Simulation summary

Formula & Symmetry & Functional & Remark & Energy of mixing from ZrGe2SiO8 and ZrHf2SiO8 in the Pmmm structure [meV/atom] \\
\hline
ordered Zr$_{0.5}$Hf$_{0.5}$Ge$_{0.5}$Si$_{0.5}$O$_{4}$ & Pmmm, no. 47 & r2SCAN & doubtful: the cell and its end members may not have kept one structure & 35.35 \\